Within r2SCAN, Ba3Ca4Mg3O24Si6Sr2 (P3, trigonal) is found to have a mean Bader charge (Ba) of 1.62 e, a mean Bader charge (Sr) of 1.61 e, a mean Bader charge (Ca) of 1.62 e, a mean Bader charge (Mg) of 1.77 e, a mean Bader charge (Si) of 3.29 e and a mean Bader charge (O) of -1.65 e.
Within r2SCAN, LaRuH5 (P21/m) is found to have a mean Bader charge (La) of 1.85 e, a mean Bader charge (Ru) of 0.20 e and a mean Bader charge (H) of -0.41 e.
Nd2Zr2O7 (Fd-3m) was studied in r2SCAN, where its mean Bader charge (Nd) equals 2.24 e, its mean Bader charge (Zr) equals 2.69 e and its mean Bader charge (O) equals -1.41 e.
Within r2SCAN, AlRu2Si (P4/mmm, tetragonal) is found to have a mean Bader charge (Ru) of -1.41 e, a mean Bader charge (Al) of 2.21 e and a mean Bader charge (Si) of 0.60 e.
GePt9Sc2 (P4/mmm, tetragonal) was studied in r2SCAN, where its mean Bader charge (Sc) equals 1.72 e, its mean Bader charge (Pt) equals -0.47 e and its mean Bader charge (Ge) equals 0.79 e.
Within r2SCAN, PtRh2Ru (R-3m, rhombohedral) is found to have a mean Bader charge (Ru) of 0.17 e, a mean Bader charge (Rh) of 0.01 e and a mean Bader charge (Pt) of -0.19 e.
CsP2RbYb2 (P4mm, tetragonal) was studied in r2SCAN+rVV10, where its mean Bader charge (Cs) equals 0.63 e, its mean Bader charge (Rb) equals 0.71 e, its mean Bader charge (Yb) equals 1.32 e and its mean Bader charge (P) equals -1.99 e.
Within r2SCAN+rVV10, HgI3K3 (R-3, rhombohedral) is found to have a mean Bader charge (K) of 0.83 e, a mean Bader charge (Hg) of -0.10 e and a mean Bader charge (I) of -0.80 e.
Within r2SCAN+rVV10, Bi3In2Sn2 (Cmmm, orthorhombic) is found to have a mean Bader charge (In) of 0.17 e, a mean Bader charge (Sn) of -0.03 e and a mean Bader charge (Bi) of -0.10 e.
BrCa6I2N3 (P-3m1, trigonal) was studied in r2SCAN, where its mean Bader charge (Ca) equals 1.44 e, its mean Bader charge (N) equals -2.05 e, its mean Bader charge (I) equals -0.82 e and its mean Bader charge (Br) equals -0.85 e.
Within r2SCAN, BCaCu2S4 (I-42m, tetragonal) is found to have a mean Bader charge (Ca) of 1.54 e, a mean Bader charge (Cu) of 0.58 e, a mean Bader charge (B) of 1.67 e and a mean Bader charge (S) of -1.09 e.
Within r2SCAN, SrAgIn (Imm2) is found to have a mean Bader charge (Sr) of 1.36 e, a mean Bader charge (Ag) of -0.79 e and a mean Bader charge (In) of -0.57 e.
InRh4Sc2Zn (P4/mmm, tetragonal) was studied in r2SCAN, where its mean Bader charge (Sc) equals 1.59 e, its mean Bader charge (Rh) equals -0.97 e, its mean Bader charge (Zn) equals 0.27 e and its mean Bader charge (In) equals 0.43 e.
Cs4Au2Cl (Fdd2) was studied in r2SCAN, where its mean Bader charge (Cs) equals 0.72 e, its mean Bader charge (Au) equals -0.90 e and its mean Bader charge (Cl) equals -0.87 e.
Ir2NZr6 (P2_1/c, monoclinic) was studied in r2SCAN, where its mean Bader charge (Zr) equals 1.29 e, its mean Bader charge (Ir) equals -2.88 e and its mean Bader charge (N) equals -1.95 e.
Within r2SCAN+rVV10, LiSe6Te2Tl3 (C2/m, monoclinic) is found to have a mean Bader charge (Li) of 0.90 e, a mean Bader charge (Tl) of 0.54 e, a mean Bader charge (Te) of 0.88 e and a mean Bader charge (Se) of -0.71 e.